{"compound": "TaNbMoPd", "space_group": "F-43m", "method": "DFT (PBEsol)", "C44 [GPa]": 84.52, "directionally averaged bare plasma frequency [eV]": 5.707, "product of resistivity and electron mean free path, averaged over directions [10⁻¹⁶ Ω m²]": 6.452, "Poisson's ratio (Voigt–Reuss–Hill average)": 0.385, "longitudinal wave velocity of the polycrystalline aggregate [km/s]": 4.982, "transverse acoustic velocity v_T in polycrystalline form [km/s]": 2.155}
{"compound": "Ca3Cd2Sb4", "space_group": "C2/m", "method": "HSE06 hybrid DFT", "ΔE_f [eV atom⁻¹]": -0.8}